EAM (force field) gives CoCu [C2] a volume of 11.4 Å³/atom. r2SCAN gives the Y-Ni-Al-Sn compound YNiAl₄Sn₂ [R3̄m, No. 166] (at the lattice parameters of YNiAl₄Ge₂) a density of states within about 0.2 eV of the Fermi level of 0.190 states/eV per atom. PBEsol gives the barium tin oxide BaSn₂O₅ [C2/m, No. 12] a calculated smallest direct gap of 1.659 eV. HSE12s gives the Ta-Ir-Ni compound TaIrNi₂ [P4/mmm, No. 123] a density of states within about 0.2 eV of the Fermi level of 0.397 states/eV per atom, a mean Fermi velocity of 2.775 10⁵ m/s, a shear modulus (Hill average) of 124.2 GPa, a Young's modulus (Hill average) of 324.3 GPa, an elastic constant C11 of 418.4 GPa and an elastic constant C12 of 240.2 GPa.